First-principles data

HSE06 gives PbCN2 in Pnma, orthorhombic a theoretical least direct gap of 2.87 eV.